Computed values

| crystal | space group | case | method | remark | result |
|---|---|---|---|---|---|
| (100) HfF<sub>4</sub> with one additional HfF<sub>4</sub> unit | - | reaction Hf* + 4 F* + 3 CH4(g) → HfF(CH3)3(g) + 3 HF(g) at the added Hf atom (originally bonded to 6 F), surface unit cell of 1.52 nm² | ωB97M-V//r2SCAN+rVV10 | r2SCAN+rVV10 missed its lab check on which materials etch | overall energy of reaction per atom etched 9.19 eV |
| iridium | Fm-3m | interstitial B, in equilibrium with B<sub>2</sub>H<sub>6</sub> and H<sub>2</sub> at 1 bar each, compound phases excluded | r2SCAN+rVV10 on rescaled r2SCAN geometries | the same calculation in r2SCAN missed its lab check on heats of solution; beyond the dilute limit, so only a formal value | log₁₀ solubility of B (B/host atomic ratio) at 400 °C -1.4; log₁₀ solubility of B (B/host atomic ratio) at 800 °C 1.1 |
| gas-phase dissociative ionization e⁻ + AlCl2(dmae) → AlCl(dmae)⁺ + Cl + 2 e⁻ | - | dmae: 2-dimethylaminoethoxo | r2SCAN-D4//ωB97X-D3(BJ) | not checked against measurements | minimum energy thermochemically required for the reaction at 0 K 11.01 eV |
| Y3InC | Pm-3m | r2SCAN structure | r2SCAN with spin–orbit coupling | its Fermi surface is small, so slight doping could change this greatly | product of bulk resistivity and electron mean free path, ρ₀λ, for constant mean free path 297 ×10⁻¹⁶ Ω m² |
| gas-phase electron–IrI(CO) collision process yielding the Ir(CO)⁺ fragment ion, a neutral I atom and 2 free electrons | - | - | PBE0-D3(BJ)//ωB97X-D3(BJ) | not checked against measurements; a ground state's spin is unsure | minimum energy thermochemically required for the reaction at 0 K 11.01 eV |
| a 4-atom Pd cluster on monolayer WSe2 | - | lowest form found, unreacted with the surface | r2SCAN+rVV10 | this method missed its lab check | cluster binding energy per atom vs. separated adatoms on the surface (positive = bound) 0.34 eV; energy to remove one atom from the cluster as an isolated adatom 0.68 eV; average energy per atom needed to remove all atoms of the cluster from the surface to vacuum as free atoms 2.59 eV; energy to split into supported clusters of 2 and 2 atoms 1.10 eV |
| β-Si3N4 | P63/m | C on N's site next to a vacancy of N, charge -1, spin 1/2, on the N site with 3 Si at a mean 1.73 Å and the N site with 3 Si at a mean 1.74 Å, about Cs symmetry, nucleus: N with 3 Si at 1.72 to 1.78 Å, 4.55 Å from the atom with the most spin | HSE06 | - | isotropic ¹⁴N hfcc 17.9 MHz; ¹⁴N dipolar HFCC A<sub>dip</sub> (A∥ = A<sub>iso</sub> + 2A_dip) 2.52 MHz; quadrupolar coupling constant C<sub>Q</sub> for nitrogen-14 -2.31 MHz; EFG asymmetry (V<sub>xx</sub> − V<sub>yy</sub>)/V<sub>zz</sub> 0.13; ∫(ρ↑ − ρ↓) dV over the atom's Voronoi cell 0.051 electrons; spin-up minus spin-down s occupation in the atom's PAW sphere 0.006 electrons |
| HfO<sub>2</sub>:Zr in the polar orthorhombic phase at 75% cation substitution, the dopants filling adjacent (100) cation planes in turn | - | fully relaxed Zr<sub>24</sub>Hf<sub>8</sub>O<sub>64</sub> supercell | PBEsol | - | orientationally averaged static dielectric constant, clamped cell 25.3; ε<sub>aa</sub>(0) at fixed strain, a being the long axis 21.9; constant-strain static dielectric constant, b-axis component 27.9; ε<sub>c</sub> at fixed strain (static, polar axis) 26.0 |
| amorphous InGaZnO4 of low density (5.53 g/cm³) | - | O atom (neighbours Ga at 1.86 Å (which has 4 O), Zn at 1.88 Å (4 O), Zn at 1.98 Å (4 O)), defect-free, quenched sample 5 | LAK ΔSCF on r2SCAN geometries | not checked against measurements; a learned potential made the glass | O 1s core-level binding energy shift relative to the O average in the defect-free film -0.16 eV |
| an SnS-type monolayer of GeSe | - | at -2% strain along the armchair axis with the other axis held, in a form with the cell's two metals shifted opposite ways, on the polar form's lattice | r2SCAN+rVV10 | not checked against measurements; the gap closes away from the polar form, so it's sensitive to the k-mesh | ΔE vs. the polar structure 210.40 meV per 4-atom cell |
| gaseous SiMe2(OEt)2 | - | name: diethoxydimethylsilane | binary-encounter-Bethe (BEB) theory on Hartree-Fock orbitals with an ωB97M-V threshold | not checked against measurements | Maxwellian electron-impact ionization rate coefficient at T<sub>e</sub> = 2 eV 2.6e-16 m³/s; Maxwellian electron-impact ionization rate coefficient at T<sub>e</sub> = 3 eV 2.7e-15 m³/s; Maxwellian electron-impact ionization rate coefficient at T<sub>e</sub> = 5 eV 2.1e-14 m³/s; Maxwellian electron-impact ionization rate coefficient at T<sub>e</sub> = 10 eV 1.3e-13 m³/s |
| α-cristobalite SiO<sub>2</sub>(101) surface with 4.9 single silanol groups per nm² | - | O atom (in C6H20HfN3O3Zr; bonded to H and Zr; accepting an H bond from O) of the adsorbed product of the step Zr-O-H* + Hf(NMe2)4 → Zr-O-Hf(NMe2)3* + HNMe2 (earlier: ZrCl4 binds at O-H and loses Cl as HCl, then H2O replaces the grafted group's Cl with OH, releasing HCl (three times)), at a coverage of 0.61/nm² | HSE06 ΔSCF on r2SCAN+rVV10 geometries | not checked against measurements; the product may have lower forms | O 1s BE shift from O with 2 bonded H neighbors in H<sub>2</sub>O vapor -2.09 eV |
| gas-phase dissociative ionization e⁻ + Sn(NMe2)3 → Sn(NMe2)2⁺ + NMe2 + 2 e⁻ | - | - | r2SCAN-D4//ωB97X-D3(BJ) | not checked against measurements | minimum energy thermochemically required for the reaction at 0 K 7.72 eV |
| aqueous oxidation of the Si-Si bond of SiH2(OH)-SiH2BH3⁻ (a cluster model of boron-doped silicon) by HO2⁻ | - | stepwise oxidation mechanism, 3 additional explicit waters, etchant concentration 1 mol/L | PBE0-D3(BJ)/SMD//B3LYP-D4 | this method missed its lab check; continuum solvation is poor at so high a charge | G<sub>rel</sub> of the reactant complex (RC) at 25 °C, with the infinitely separated reactants set to zero -0.6 kJ mol⁻¹; ΔG‡(TS1) vs. separated reactants (Si–O formation, 25 °C) 36.5 kJ mol⁻¹; G(adduct intermediate) − G(separated reactants) at 25 °C 21.0 kJ mol⁻¹; Gibbs free energy of TS2 (Si–O formation, Si–Si and O–O cleavage, H transfer) relative to the separated reactants at 25 °C 43.5 kJ mol⁻¹; relative Gibbs energy of the post-reaction complex (25 °C, separated reactants as zero) -503.7 kJ mol⁻¹ |
| unsupported (-111) nanosheet comprising 6 cationic layers of m-HfO<sub>2</sub> (P21/c) | - | Hf-site Mg doping in the second metal layer, 1 Mg and 1 vacant O site per 44 Å² of film, uncapped | LDA on r2SCAN+rVV10 geometries | not checked against measurements | solution energy (taking up rock-salt MgO and giving off monoclinic HfO2) 1.881 eV per Mg; dopant-induced shift in the vacuum-level step ΔE<sub>vac</sub> (dopant side minus far side) 0.16 eV |
| ruthenium | P6<sub>3</sub>/mmc | cleavage along a (0001) plane decorated with F interstitials, 3.95 F atoms/nm² (1 per 4 primitive surface cells), charge-neutral supercell, cleaved between atomic layers 2.13 Å apart | r2SCAN | - | unrelaxed cleavage energy at full separation 3.503 J m⁻² |